Calculations on one He atom on free-standing pristine monolayer 1T-HfS2 with transition-state theory on HSE06-D3(BJ) on r2SCAN+rVV10 geometries (remark: not checked against measurements; bonds of the sheet break open; rough, by a factor of ten or more; no tunnelling) yield a log10 of the number of permeation-barrier crossings per pore per second from feed gas at 1 bar and 25 °C of -53.1 and a log10 of the number of permeation-barrier crossings per pore per second from feed gas at 1 bar and 400 °C of -19.8.